Simulation summary

Bi$_2$SnGaAl (I$\bar{4}$m2) was studied in DFT (r2SCAN) (remark: doubtful: it includes the strain energy of another functional's geometry), where its relative energy vs. P4/nmm ordering equals 0.673 meV per atom.